tetragonal Au₄Ag₂ZnCd (space group No. 139) / PET-MAD-S 1.6 (machine-learned potential) (remark: doubtful: the cell and its end members may not have kept one structure) / enthalpy of mixing ΔH_mix from the P4/mmm end members Au₂AgZn and Au₂AgCd: 21.12 meV/atom